Calculated properties

compound  symmetry  case  functional  remark  result
β-Si3N4  P63/m  Mn on Si's site, net spin 3 μB at charge 0 and 4 μB at charge -1  DD-r2SCAN  such values missed their lab check  vertical emission energy for radiative capture of an electron by the defect in charge state 0 4.28 eV; vertical electron photoionization energy of the defect in charge state -1 5.98 eV; vertical PL energy, valence band hole captured by the defect at q = -1 0.97 eV; E_abs for hole photoemission to the valence band from q = 0 (vertical) 2.67 eV
alpha-quartz silicon(IV) oxide  P3_221  N–C complex (N_O–C_O), charge 0, spin 1/2, about C1 symmetry, nucleus: Si with 3 O at 1.62 to 1.64 Å and 1 C at 1.86 Å, 1.86 Å from the atom with the most spin  HSE06  -  spin density integrated over the atom's Voronoi cell 0.021 electrons; PAW-sphere s spin population of the atom -0.005 electrons; p contribution to the site's PAW-sphere spin magnetisation -0.004 electrons; integrated d spin density inside the atomic PAW sphere 0.009 electrons
interstitial N at the Σ3 (111)[1-10] symmetric tilt grain boundary in CsCl-type RhAl  -  one solute atom per 0.61 nm²  PBEsol  not checked against measurements; the fracture surfaces are metastable  ΔW_sep per solute atom (Rice-Wang), solute at the most stable site of either fracture surface, negative for embrittlement -1.46 eV
hydroxylated cubic bixbyite Y2O3(111) with 3.1 bridging OH groups per nm²  -  reaction O-H* + MoO2Cl2 → O-MoO2Cl* + HCl (first ligand exchange), lateral cell area of 1.94 nm²  transition-state theory on r2SCAN+rVV10  this method missed its lab check on barriers; a higher saddle may lie on the way; a lower path may exist  log10(k/s⁻¹) from the adsorbed state at 100 °C -11.4; log10(k/s⁻¹) from the adsorbed state at 200 °C -6.2; log10(k/s⁻¹) from the adsorbed state at 300 °C -2.8; log10(k/s⁻¹) from the adsorbed state at 400 °C -0.4
CH3C(CH)CH* on the Si-terminated hexagonal MoSi2(10-11) surface  -  -  r2SCAN+rVV10//rev-vdW-DF2  the same calculation in rev-vdW-DF2 missed its lab check  E_f (vs. CH4(g), H2(g)) 3.06 eV
pair of neutral Li and Fe atoms in vacuum  -  head-on impact, CM-frame energies, lowest electronic state obtained  scalar-relativistic LDA  not checked against measurements  minimum approach distance at an energy of 1 eV 1.418 angstrom; minimum approach distance at an energy of 3 eV 1.251 angstrom; minimum approach distance at an energy of 10 eV 1.025 angstrom; minimum approach distance at an energy of 30 eV 0.823 angstrom; minimum approach distance at an energy of 100 eV 0.604 angstrom; minimum approach distance at an energy of 300 eV 0.4149 angstrom
H at an interstitial site in amorphous In-Ga-Zn oxide (In:Ga:Zn = 2:1:2 at. ratio)  -  N = 161 atoms, sample 3  HISS + transition-state theory with r2SCAN prefactors  a learned potential made the glass; the activation energy is too high, to judge by measurements  log10 diffusion coefficient (cm²/s) of the defect with charge +1 at T = 100 °C -16.5; log10 diffusion coefficient (cm²/s) of the defect with charge +1 at T = 200 °C -13.3; log10 diffusion coefficient (cm²/s) of the defect with charge +1 at T = 300 °C -11.3; log10 diffusion coefficient (cm²/s) of the defect with charge +1 at T = 400 °C -9.9
O-site vacancy in amorphous quaternary In–Ga–Zn–O, In:Ga:Zn = 1:4:1  -  N = 174 atoms, sample 2, EF − E_CBM = 0, with respect to ½O2  HSE06  a learned potential made the glass; not checked against measurements  sum of the lowest formation energy and the long-range migration barrier, charge +2 4.16 eV
SiH4 adsorbed on Ge(110), with one H on each top Ge atom  -  coverage 0.74 per nm², intact  r2SCAN+rVV10  -  adsorption-induced deformation energy of the surface 0.00 eV; energy cost of distorting the adsorbate from its free geometry to its adsorbed geometry 0.00 eV; interaction energy of the deformed adsorbate and surface -0.15 eV; E_ads,nl (nonlocal dispersion part of the adsorption energy) -0.10 eV; zero-point energy change upon adsorption (ΔZPE) 0.03 eV; harmonic wavenumber of the highest-frequency adsorbate mode 2237 1/cm
amorphous In-Ga-Zn-O (In:Ga:Zn = 1:1:2)  -  Zn atom (bonded to 4 O; 3.17 Å from the defect) at an O vacancy holding one H (charge -1; as H on metal; the missing O was bonded to 2 In and 2 Zn; nearest metals Zn at 1.6 Å, In at 1.9 Å, Zn at 2.3 Å, In at 2.8 Å and Zn at 3.5 Å)  r2SCAN  not checked against measurements; a learned potential made the glass; metals trap two of the electrons, and in HSE06 such forms are almost never as stable as charge +1; without the cell's charged background, about 0.2 eV higher per unit of positive charge; with the core hole its sign may differ  initial-state ΔBE(Zn 1s) vs. the Zn mean in the defect-free film 0.34 eV; Zn 1s binding energy shift without final-state effects, relative to the same atom in the absence of the defect 0.06 eV
pair of neutral Zn and La atoms in vacuum  -  pair energy minus the sum of the isolated-atom energies, lowest state found  scalar-relativistic r2SCAN  not checked against measurements  E_int at R = 0.3 Å 9987.4 eV; E_int at R = 0.35 Å 6735.9 eV; E_int at R = 0.4 Å 4687.2 eV; E_int at R = 0.45 Å 3279.0 eV; E_int at R = 0.5 Å 2355.1 eV; E_int at R = 0.6 Å 1309.5 eV
the gas-phase dissociative ionization e⁻ + CF3OCHF2 → CHF2OCF2 + F⁺ + 2 e⁻  -  parent molecule: difluoromethyl trifluoromethyl ether  B2GP-PLYP-D3(BJ)//ωB97X-D3(BJ)  this method's mean absolute error is over its lab check's limit  thermodynamic energy threshold E_thr at 0 K 22.68 eV
uncovered (111) face of rhodium  -  O atom (bonded to 2 O, and to Rh of the surface) of intact adsorbed O3, surface coverage 1.01 nm⁻²  PBEsol ΔSCF on r2SCAN+rVV10 geometries  at best metastable, as a reacted form is lower  binding energy Eb of the oxygen 1s level with respect to the Fermi energy after calibration to one experimental line 533.17 eV
gas-phase abstraction Ru(EtCp)2 + OH → Ru(cyclo[C(CH2CH2)CHCHCHCH])(EtCp) + H2O  -  -  PBE0-D3(BJ)//ωB97X-D3(BJ)  the same calculation in ωB97M-V missed its lab check on transition metals' reaction enthalpies  enthalpy of reaction at 298 K -70.8 kJ mol⁻¹
dissociative ionization of gaseous SeH(SiH3) to SeH⁺ + SiH3 + 2e⁻ by electron impact  -  -  CCSD(T)//ωB97X-D3(BJ)  not checked against measurements  thermodynamic energy threshold E_thr at 0 K 12.93 eV
Ta2Se  P4/nmm  r2SCAN-optimized geometry  LAK + Boltzmann transport with a constant relaxation time  the same calculation in r2SCAN missed its lab check on Hall coefficients for a constant mean free path; without dispersion, so weakly bound layers or chains may lie too far apart; the mean Hall coefficient's sign depends on the scattering that is assumed; so anisotropic that a polycrystal's value can lie far from the mean  initial slope dρ_H/dB of the ordinary Hall resistivity for B ∥ a at 295 K (negative if electron-like) 0.462 ×10⁻¹⁰ m³/C; low-field ordinary RH (295 K, H ∥ c) 4.89 ×10⁻¹⁰ m³/C; direction-averaged initial slope dρ_H/dB of the ordinary Hall resistivity at 295 K (negative if electron-like) 1.94 ×10⁻¹⁰ m³/C
pair of neutral V and Ru atoms in vacuum  -  pair energy minus the sum of the isolated-atom energies, lowest state found  scalar-relativistic LDA  not checked against measurements  E_int at R = 1.2 Å 26.39 eV; E_int at R = 1.3 Å 11.23 eV; E_int at R = 1.4 Å 2.274 eV; E_int at R = 1.5 Å -2.781 eV; E_int at R = 1.6 Å -5.434 eV; E_int at R = 1.8 Å -6.941 eV
otherwise H-terminated Si(001)-(2×1) with rebonded SB steps  -  reaction Cl* + H* → HCl(g) (recombinative desorption) at the two atoms of the upper terrace's last dimer (Si-Cl and Si-H), lateral cell area of 4.73 nm²  rev-vdW-DF2//r2SCAN+rVV10  r2SCAN+rVV10 missed its lab check on barriers; a bare dimer is flat rather than buckled in some state  ΔE‡ 2.47 eV; backward barrier from the adsorbed products 0.01 eV; overall activation energy, largest rise from any state to a later one, with desorption included 2.74 eV
a-InGaZnO4 (low density, 5.53 g/cc)  -  O atom (bonded to 3 In and 1 Ga; 3.01 Å from the defect) at interstitial H (charge +1; as a hydroxyl; nearest metals Ga at 2.3 Å, In at 2.8 Å, In at 2.9 Å, In at 3.2 Å and In at 3.3 Å)  LAK on r2SCAN geometries  such values missed their lab check; a learned potential made the glass  ¹⁷O quadrupole coupling constant (C_Q) 2.64 MHz
CC(O)O adsorbed on Ru(10-15)  -  -  rev-vdW-DF2  this method missed its lab check  formation energy taking CH4(g), H2O(g) and H2(g) as reference states 1.75 eV
TiN (titanium(III) nitride)  Fm-3m  W substituting for Ti, chemical potentials bounded by the elemental phases or spontaneous vacancy formation, competing compounds not considered  r2SCAN  not checked against measurements  defect formation energy of dissolved W, Ti-rich chemical potentials, bulk W reference 2.90 eV; defect formation energy of dissolved W, N-rich chemical potentials, bulk W reference 0.68 eV
gaseous (3-aminopropyl)triethoxysilane (APTES)  -  O atom (bonded to C and Si; one of 3 alike), molecule in isolation  RPBE ΔSCF on r2SCAN+rVV10 geometries  -  O 1s core ionization energy (vacuum-level reference, calibrated using one measured peak) 537.18 eV; O 1s binding energy shift relative to O bonded to 2 H in gas-phase H2O -2.72 eV
amorphous Ga-Zn mixed oxide with a molar Ga-to-Zn ratio of 1:5  -  O atom (neighbours Ga at 1.91 Å (which has 4 O), Zn at 1.97 Å (4 O), Zn at 2.03 Å (4 O), Zn at 2.03 Å (4 O)), quenched sample no. 1, free of defects  r2SCAN  not checked against measurements; a learned potential made the glass  initial-state ΔBE(O 1s) vs. the O mean in the defect-free film 0.39 eV
reaction Cu(acac)2* → Cu(acac)* + acac* on Al-terminated θ-CuAl2(001) precovered with 1.6 CH3CH(CH2)CH3 per nm²  -  1.83 nm² cell, acac: acetylacetonate  harmonic transition-state theory on RPBE//rev-vdW-DF2  the surface itself rearranges; counts from the reactant's rearranged layer; no saddle, as the path falls straight to the products; may be too fast, as any rise to the separated fragments isn't counted  log10 of the probability of reaction per impinging gas molecule at 300 °C, provided the layer does not block it 0.0
Sn–O bond cleavage in Sn(CH3)(OH)2-OSn(OH)2CH3 (tin-oxo photoresist cluster model) by HF in aqueous solution  -  extra explicit waters: 3, etchant: 1 M, path: new group binds to the metal first  ωB97M-V/C-PCM//B3LYP-D4  this method missed its lab check; includes the metal's uptake of water; the metal may hold too few waters; forms with a further bridge, which can be much lower, were left out  free-energy change from the separated reactants to the third intermediate at 25 °C (scissile bond intact, incoming non-water group coordinated to the metal) -24.7 kJ mol⁻¹; G_rel of the product complex (25 °C, reference: infinitely separated reactants) -21.5 kJ mol⁻¹
clean (111) facet of Cu  -  tetrakis(dimethylamido)zirconium adsorbed on a full inhibitor layer of acetylacetone (enol) (bound by Hacac → C5H7O2* + ½ H2; 2.7 per nm²), slab cell with a surface area of 1.48 nm²  optB88-vdW//r2SCAN+rVV10  not checked against measurements  energy change on adsorption of the intact molecule (negative if bound) -0.90 eV
gas-phase reaction HfCp(NEt2)3 → HfCp(NEt2)2 + NEt2  -  -  a collision-limit estimate on ωB97M(2)//PBE0-D3(BJ)  not checked against measurements  log10 of an upper bound on the high-pressure rate constant in s⁻¹ at 200 °C -20.5; log10 of an upper bound on the high-pressure rate constant in s⁻¹ at 300 °C -13.2; log10 of an upper bound on the high-pressure rate constant in s⁻¹ at 400 °C -8.2
B1 zirconium(III) nitride  -  Re substituting for Zr  r2SCAN  not checked against measurements  Ω_rel -4.6 Å3; rate of change of formation energy with (001) in-plane biaxial tensile strain 118 meV/%; slope of defect formation energy vs. axial tensile strain, uniaxial stress in the [100] direction 49 meV/%
w-AlN:Ga with Ga at 16.7% of cation sites  -  σ = 0, Al40Ga8N48 SQS (one configuration), homogeneous P reversal, wurtzite → h-BN-like → inverted wurtzite  r2SCAN  the same calculation in r2SCAN+rVV10 missed its lab check; real films switch at far lower fields  intrinsic coercive field from the maximum slope of the switching path, forward 37.1 MV/cm; ideal coercive field from the steepest point of the switching energy profile, backward 37.1 MV/cm
Mo(110) slab with a p(2×1) array of O adatoms in threefold-coordinated hollows (½ monolayer)  -  W atom (bonded to 6 F, and to O of the surface) of intact adsorbed WF6, surface coverage 0.89 nm⁻²  PBEsol ΔSCF on r2SCAN+rVV10 geometries  not checked against measurements; less sure for a transition metal in a compound  W 4f7/2 binding energy shift relative to W bonded to 6 F in gas-phase WF6, with the work function of the adsorbate-free surface added -5.25 eV
Cl at O's lattice site in an m-ZrO2(010) stack between TiN(001) electrodes, excess O 5.5 nm⁻²  -  2.1 Å from the outermost electrode layer at interface 1, site with 1 Ti + 2 Zr nearest neighbours, areal density 9.2×10¹³ cm⁻²  r2SCAN  one site in one model  ΔN_Bader of the electrode due to the defect (positive for electrons gained) 0.38; nearest-neighbour distance of the Cl atom (Cl–Ti) 2.39 angstrom; net atomic charge of Cl from Bader analysis -0.69 e
single interstitial K atom in a-TaN  -  initial guess: largest voids, structure relaxed, mean across sites  PBEsol on r2SCAN geometries  the same calculation in r2SCAN missed its lab check; a learned potential made the glass; the glass settled further at some sites; other atoms move most in some hops; single hops understate the barrier to diffusion  lowest barrier for a single hop 2.78 eV; insertion energy at the transition state of the easiest hop, with respect to bulk K 4.79 eV